First-principles data

formula & theory & remark & formation energy (against Mo(s), CH4(g) and H2(g)) [eV] \\
\hline
Mo(CH2CHCHCH2)2(CH2CHCHCH) on Mo(110) & optB88-vdW//rev-vdW-DF2 & the same calculation in rev-vdW-DF2 missed its lab check & 7.55 \\